Simulation summary

Crystal & Symmetry & Theory & Result \\
\hline
Te4BiAs3Cl4 & Cm & PET-MAD-S 1.6+D3(BJ) (machine-learned potential) & G_VRH 15.82 GPa; aggregate Young's modulus Y (VRH) 39.35 GPa; max. Γ phonon freq. (computed cell) 255.9 1/cm; mixing enthalpy with respect to P63mc TeAsCl and P63mc TeBiCl 2.285 meV/atom; Poisson's ratio νH in the Hill approximation 0.244 \\
Sr2BaTe2S & C2/c & HSE06 & G_VRH 22.50 GPa; aggregate Young's modulus Y (VRH) 55.93 GPa; mixing enthalpy with respect to C2/c BaSr2S3 and C2/c BaSr2Te3 43.35 meV/atom; Poisson's ratio νH in the Hill approximation 0.243; isotropic aggregate VP 3.801 km/s; aggregate shear-wave velocity VS 2.214 km/s \\